DFT results

crystal  space group  system  functional  result
Ta3S2  Aem2  -  r2SCAN  density 11.00 g/cm³; energy above competing phases -46 meV/atom; cohesive energy 6.84 eV/atom; states at Fermi level 0.07 per eV per atom
GaSb, doped with 10^20.7 cm⁻³ Zn and 10^19.7 cm⁻³ Te, grown at 700 °C with anion share 0.78  -  -  HSE (33% exact exchange) with Kumagai-Oba correction  acceptor level 0.0106 eV
ZrSnSe4  P2/m  -  optB86b-vdW  formation energy -0.80 eV per atom
Na2PdH6  Fm-3m  H_i defect  r2SCAN+rVV10, against HSE06's band edges  interstitial hydrogen's donor level below the conduction-band bottom 1.19 eV; defect's acceptor level, above the valence-band top 3.25 eV; defect's deepest level, from the nearer band edge 1.19 eV
Mn7Hg2Al10  P4/nmm  -  r2SCAN  formation energy -0.23 eV per atom
(001) La3Rh4Si4 surface  I4/mmm  -  r2SCAN  surface energy 0.44 J/m²
cesium tetraiodozincate  P21/m  Te_I defect  the study of a defect (r2SCAN+rVV10, against HSE06's band edges)  defect's formation energy in mid-gap, under the growth that favours it 1.35 eV
(211) SrPd3S4 surface  Pm-3n  -  r2SCAN+rVV10  work function 5.25 eV
NdTe2Se  Cmcm  -  rev-vdW-DF2  formation energy -1.18 eV per atom
zeolitic SiGeO4 (IZA code STF) under 4 bar at 320 K  -  5% Cl2, balance N2  VASP (rev-vdW-DF2)  selectivity 118
Ba2CuNiN2  Pmmm  -  r2SCAN  density 6.19 g/cm³; cohesive energy 4.15 eV/atom; states at Fermi level 0.29 per eV per atom
MoS2: monolayer MoS2 with 2 O and 2 H added, and 2 S removed, structure 6eaf90  -  -  Ours   (PBEsol)  energy from the start -3.17 eV
WSe2–40% MoSe2 solid solution with 10^20.6 cm⁻³ Nb doping, grown at 1100 °C (anion share 0.65)  -  -  VASP (PBEsol with hybrid band edges)  log10 of the holes per cm³ 20.60; acceptor level 0.142 eV; supersaturation -0.145 eV
Ca2Ni2Al  C2/c  -  r2SCAN  volume 19.5 Å³ per atom
(11-20) Lu2In surface  P63/mmc  -  PBE  work function 3.64 eV
(011) LiTi2Os3Si3 surface  Amm2  -  learned potential, on a structure that it relaxed and DFT didn't  adsorption energy of N by a learned potential, on a structure that it relaxed and DFT didn't -1.65 eV